## Li2MgSnSe3S (P1)
N12 results
volume per atom: 24.4 Å³/atom